Simulation summary

Ti5Si3 on c-BN(110)
functional: DFT-r2SCAN
areal energy density of the interface: 2.88 J m-2

Si (111)/Ti5Si3 interface, with Hf segregation
functional: DFT-r2SCAN
areal energy density of the interface: 0.70 J m-2

WGe2 on H-terminated diamond(110)
functional: DFT-r2SCAN
areal energy density of the interface: 0.42 J m-2

4H-SiC (0001)/Y interface
functional: DFT-r2SCAN
areal energy density of the interface: 0.64 J m-2

Ge (001)/PtSn2 interface
functional: DFT-r2SCAN
areal energy density of the interface: 0.67 J m-2

GaSb (110)/RhPb interface
functional: DFT-r2SCAN
areal energy density of the interface: 0.37 J m-2

NiGe on InP(001)
functional: DFT-r2SCAN
areal energy density of the interface: 0.96 J m-2

GaSb (001)/SrVO3 interface
functional: DFT-r2SCAN
areal energy density of the interface: -0.40 J m-2

3C-SiC (001)/Tl interface
functional: DFT-r2SCAN
areal energy density of the interface: 2.12 J m-2

CdZnTe2 (001)/Sc5Sn3 interface
functional: DFT-r2SCAN
areal energy density of the interface: -0.28 J m-2

Be on diamond(111)
functional: DFT-r2SCAN
areal energy density of the interface: 3.15 J m-2

AlN (10-10)/IrO2 interface
functional: DFT-r2SCAN
areal energy density of the interface: -1.73 J m-2

SiGe (110)/Cr3Ga interface
functional: DFT-r2SCAN
areal energy density of the interface: 1.24 J m-2

Sc3Si5 on SiGe(110)
functional: DFT-r2SCAN
areal energy density of the interface: 0.89 J m-2

GaP (110)/Ti2Ga interface
functional: DFT-r2SCAN
areal energy density of the interface: 0.18 J m-2

GaAs (001)/PtAl2 interface
functional: DFT-r2SCAN
areal energy density of the interface: 1.00 J m-2

V2B3 on CdTe(110)
functional: DFT-r2SCAN
areal energy density of the interface: 2.02 J m-2

Si (001)/Mg2La interface
functional: DFT-r2SCAN
areal energy density of the interface: 0.06 J m-2

NiSi on Si(110), with segregated Ir
functional: DFT-r2SCAN
areal energy density of the interface: 0.76 J m-2

H-terminated diamond (110)/TiAl2 interface
functional: DFT-r2SCAN
areal energy density of the interface: 0.89 J m-2

Si (110)/Zr2Si interface, with Au segregation
functional: DFT-r2SCAN
areal energy density of the interface: 0.56 J m-2

4H-SiC (000-1)/YZn interface
functional: DFT-r2SCAN
areal energy density of the interface: 1.21 J m-2

IrSi on CdS(000-1)
functional: DFT-r2SCAN
areal energy density of the interface: 1.57 J m-2

Si (001)/TaRh3 interface
functional: DFT-r2SCAN
areal energy density of the interface: -0.25 J m-2